Calculated properties

formula  space group  case  method  remark  mean distance between thermal kinks (estimated at 25 °C for independent kinks) [nm]
molybdenum  Im-3m  kink in the [1-11]-oriented step on the (110) surface, no reconstruction, average of both kink types, obtained from the (13 11 -4) and (11 7 -2) vicinals with kink-kink distances of 9.0 and 7.2 Å and terrace widths of 9.2 and 8.6 Å  GGA-PBEsol  the same calculation in r2SCAN+rVV10 missed its lab check  19000